compound & space group & case & functional & remark & result \\
\hline
SnWO$_5$ & Pmc2$_1$, orthorhombic & - & HSEsol & - & calculated smallest valence-to-conduction band gap at the same k-point 4.027 eV \\
SnPb$_3$Se$_4$ & Cmmm, orthorhombic & +0.75% equibiaxial strain in (001) & DFT-PBE & - & mean atomic volume 29.6 Å3/atom \\
L12 TiCo3 & Pm-3m & - & PET-OMat-S (machine-learned potential) & - & lowest q = 0 optical phonon frequency ν$_{opt}$ (minus sign if imaginary) 190.5 cm^-1 \\
ordered ZnSi$_{0.25}$Ge$_{0.75}$N$_2$ & P1, triclinic & uniaxially strained by +1.2% along [010] & PET-OMAD-S (machine-learned potential) & - & energy difference ΔE with respect to the unstrained lattice 0.971 meV per atom; uniaxial stress σ (positive in tension) 2.229 GPa \\
Hg4SeTe3 & P3m1 & - & DFT-r2SCAN & without LO-TO splitting & highest-frequency Γ mode without LO–TO splitting 159 cm^-1 \\
Rb2PtI6 & Fm-3m & -1.5% biaxial strain in the (001) plane & DFT-r2SCAN & - & calculated density 5.163 g cm⁻³; average nearest-neighbour interatomic distance 2.975 Å; shortest Rb–neighbor distance in the first coordination shell 3.966 Å; longest Rb bond length in the first coordination shell 4.025 Å; strain perpendicular to the (001) plane 1.564 % \\
Nb$_2$Co$_3$Ag & R$\bar{3}$m, rhombohedral & -1.5% strain along the [1$\bar{1}$00] axis, no transverse cell relaxation & DFT-PBE & - & average nearest-neighbour interatomic distance 2.550 Å; shortest Nb–neighbor distance in the first coordination shell 2.795 Å; longest Nb bond length in the first coordination shell 3.089 Å \\
CoCu2 & P-3m1 & - & DFT-PBE & without LO-TO splitting & highest-frequency Γ mode without LO–TO splitting 236 cm^-1 \\